Calculations on a Lu atom occupying an Ag lattice site in chalcopyrite AgAlTe₂ (1 in every 10 substituted) with mBEEF (remark: doubtful) yield a total spin moment ms of the cell of 1.75 μ_B and a largest on-site spin moment of 0.426 μ_B.

Calculations on a Cd atom occupying an In lattice site (site 2 of 3) in tetragonal Al1 Ga1 In2 Sb4 (space group P4̄m2) (1 in every 8 substituted) with r²SCAN+D3(BJ) (remark: doubtful) yield a total spin moment ms of the cell of 0.407 μ_B and a largest on-site spin moment of 0.046 μ_B.

Calculations on a neutral Cr vacancy in a sheet of LiCrBr4 (36-atom cell) with r²SCAN+rVV10 yield a total spin moment ms of the cell of 12 μ_B and a largest on-site spin moment of 2.961 μ_B.

Calculations on a Ti atom occupying an In lattice site (next to 3 As and 1 P) in monoclinic As5 Ga2 In4 P1 (space group C2) (1 in every 12 substituted) with DFT (LDA) (remark: doubtful: the moment doesn't fit the electron count, so bands are partly filled on this k-mesh) yield a total spin moment ms of the cell of 0.833 μ_B and a largest on-site spin moment of 0.632 μ_B.

Calculations on a Li atom occupying a vanadium lattice site in tetragonal LaVO₄ (space group I4₁/amd) (1 in every 6 substituted) with DFT-PBEsol yield a total spin moment ms of the cell of 4 μ_B and a largest on-site spin moment of 0.741 μ_B.

Calculations on a neutral Mg-site vacancy (next to 3 S and 1 Se) in monoclinic Cd3 Mg2 S1 Se4 (space group Cm) (supercell size: 30 atoms) with DFT-HSE06 (remark: doubtful) yield a total spin moment ms of the cell of 2 μ_B.

With DFT-HSE06, we obtain for As substituting for S (site 1 of 2) in UScS3 (space group Cmcm) (5.56% As) a total spin moment ms of the cell of 16.28 μ_B and a largest on-site spin moment of 2.365 μ_B.

Calculations on P substituting for S (site 1 of 4) in Bi3InS6 (space group Cmc21) (1 in 24) with DFT-PBEsol yield a total spin moment ms of the cell of 1 μ_B and a largest on-site spin moment of 0.290 μ_B.

With DFT-PBEsol, we obtain for an In atom occupying a Ge lattice site in monoclinic Ba2 Ge1 P2 (space group P2₁/c) (1 in every 8 substituted) a total spin moment ms of the cell of 0.997 μ_B and a largest on-site spin moment of 0.067 μ_B.

Calculations on a Te atom occupying a vanadium lattice site in palmierite-type Sr₃V₂O₈ (1 in every 4 substituted) with TM (remark: doubtful) yield a total spin moment ms of the cell of 0.440 μ_B and a largest on-site spin moment of 0.087 μ_B.

Calculations on a neutral F vacancy in Fr3IrF6 (space group Fm-3m) (30-atom cell) with DFT-r2SCAN yield a total spin moment ms of the cell of 1 μ_B.

With r²SCAN+D3(BJ), we obtain for a neutral Hg-site vacancy (site 2 of 3) in trigonal Cd2 Hg3 Se6 Zn1 (space group P3m1) (supercell size: 36 atoms) (remark: doubtful: the moment doesn't fit the electron count, so bands are partly filled on this k-mesh) a total spin moment ms of the cell of 0.758 μ_B and a largest on-site spin moment of 0.088 μ_B.

Calculations on the neutral Mn self-interstitial in trigonal Cr1 Cs1 F6 Mn1 (space group P312) (supercell size: 27 atoms) with TASK yield a total spin moment ms of the cell of 31 μ_B and a largest on-site spin moment of 4.688 μ_B.

Calculations on a neutral P-site vacancy (site 1 of 3) in rhombohedral ordered InP₀.₃₇₅As₀.₆₂₅ (space group R3m) (supercell size: 48 atoms) with DFT-PBEsol (remark: doubtful) yield a total spin moment ms of the cell of 0.332 μ_B and a largest on-site spin moment of 0.026 μ_B.

With DFT-PBEsol, we obtain for a neutral Cs vacancy (8-fold site) in Cs3AgF4 (space group Immm) (32-atom cell) a total spin moment ms of the cell of 1 μ_B and a largest on-site spin moment of 0.262 μ_B.

Calculations on a K atom occupying a Ba lattice site in cubic B3 Ba4 N6 Na1 (space group Im3̄m) (1 in every 16 substituted) with DFT-r2SCAN (remark: doubtful: the moment doesn't fit the electron count, so bands are partly filled on this k-mesh) yield a total spin moment ms of the cell of 0.684 μ_B and a largest on-site spin moment of 0.018 μ_B.

With DFT-PBEsol, we obtain for a Co atom occupying a Cu lattice site in cubic Cu1 Mo1 Nb1 W1 (space group F4̄3m) (1 in every 8 substituted) (remark: doubtful: the moment doesn't fit the electron count, so bands are partly filled on this k-mesh) a total spin moment ms of the cell of 1.111 μ_B and a largest on-site spin moment of 1.081 μ_B.

Calculations on a neutral Mn vacancy (site 1 of 2) in Rb2Mn3Se4 (space group Ibam) (36-atom cell) with DFT-r2SCAN (remark: not the ground state) yield a total spin moment ms of the cell of 53 μ_B and a largest on-site spin moment of 4.462 μ_B.

Calculations on a neutral Bi-site vacancy (site 1 of 2) in trigonal Bi2 K1 Rb1 Sn2 (space group P3m1) (supercell size: 24 atoms) with TASK (remark: doubtful: the moment doesn't fit the electron count, so bands are partly filled on this k-mesh) yield a total spin moment ms of the cell of 1.111 μ_B and a largest on-site spin moment of 0.161 μ_B.

With SCAN, we obtain for neutral antisite Fe on the Pd sublattice in tetragonal Cl4 Fe1 Pd1 (space group I4̄) (supercell size: 24 atoms) a total spin moment ms of the cell of 20 μ_B and a largest on-site spin moment of 3.630 μ_B.

With DFT-PBEsol, we obtain for a neutral Li interstitial in SrLa2RuO6 (space group R-3) (30-atom cell) a total spin moment ms of the cell of 5 μ_B and a largest on-site spin moment of 1.148 μ_B.

Calculations on an In atom occupying a Sr lattice site in tetragonal Cr1 O6 Sr2 Ta1 (space group I4/m) (1 in every 8 substituted) with DFT-r2SCAN (remark: not the ground state; doubtful) yield a total spin moment ms of the cell of 11 μ_B.

With DFT-PBEsol, we obtain for a neutral H-site vacancy in cubic H6 Pd1 Rb2 (space group Fm3̄m) (supercell size: 36 atoms) a total spin moment ms of the cell of 1 μ_B and a largest on-site spin moment of 0.169 μ_B.

Calculations on a W atom occupying a Sn lattice site in columbite-type SnO₂ (1 in every 8 substituted) with r²SCAN+D3(BJ) yield a total spin moment ms of the cell of 1.968 μ_B.

Calculations on a Pd atom occupying a Ni lattice site (site 1 of 3) in rhombohedral Mg3 Ni5 O8 (space group R3̄m) (1 in every 10 substituted) with r²SCAN+rVV10 (remark: not the ground state) yield a total spin moment ms of the cell of 16 μ_B and a largest on-site spin moment of 1.680 μ_B.

With optB86b-vdW+U, we obtain for a neutral Cu vacancy in Na2CuAs (space group Cmcm) (32-atom cell) (remark: doubtful) a total spin moment ms of the cell of 0.260 μ_B and a largest on-site spin moment of 0.039 μ_B.

Calculations on a neutral Rb-site vacancy (10-fold site) in tetragonal Au1 O2 Po1 Rb5 (space group P4/mmm) (supercell size: 36 atoms) with r²SCAN+D3(BJ) yield a total spin moment ms of the cell of 1 μ_B and a largest on-site spin moment of 0.114 μ_B.

Calculations on neutral antisite Mg on the Mn sublattice in rhombohedral C2 Mg1 Mn1 O6 (space group R3̄) (supercell size: 40 atoms) with TPSS yield a total spin moment ms of the cell of 15 μ_B and a largest on-site spin moment of 4.502 μ_B.

Calculations on Cr substituting for Ga in chalcopyrite CuGaTe2 (space group I-42d) (1 in 10) with DFT-PBEsol yield a total spin moment ms of the cell of 3 μ_B and a largest on-site spin moment of 3.275 μ_B.

With DFT-PBEsol, we obtain for a N atom occupying an O lattice site in trigonal O6 Os1 Ru1 Sr1 (space group P312) (16.7% N doping) (remark: doubtful: the moment doesn't fit the electron count, so bands are partly filled on this k-mesh) a total spin moment ms of the cell of 0.859 μ_B and a largest on-site spin moment of 0.469 μ_B.

Calculations on a vanadium atom occupying a Zn lattice site (4-fold site) in hexagonal Mo3 O8 Zn2 (space group P6₃mc) (1 in every 4 substituted) with vdW-DF-C09 (remark: doubtful: the moment doesn't fit the electron count, so bands are partly filled on this k-mesh) yield a total spin moment ms of the cell of 1.731 μ_B and a largest on-site spin moment of 1.463 μ_B.

With PBEsol+U, we obtain for a Cl atom occupying an O lattice site in cubic O2 U1 (space group Fm3̄m) (1 in every 16 substituted) a total spin moment ms of the cell of 17 μ_B and a largest on-site spin moment of 1.820 μ_B.